We ran DFT (PBEsol) on Ga6NP4As (space group P3m1) (at 7.5 GPa) and found that its volume is 18 Å³/atom.

We ran DFT (PBEsol) on HfTa2TiO8 (space group P2/m) (at 7.5 GPa) (remark: doubtful) and found that its volume is 11 Å³/atom.

When Ag7Cu (space group Fmmm, No. 69) is calculated with r2SCAN meta-GGA, the bulk modulus is 108 GPa.

When CdSn4Se5 (space group I4/mmm, No. 139) is calculated with r2SCAN meta-GGA, the density is 6.103 g/cm³, the mean distance to the nearest neighbour is 2.832 Å, the lattice constant a is 4.237 Å, the lattice constant c is 29.76 Å and the mean distance from the Se site to its 6 nearest neighbours is 2.990 Å.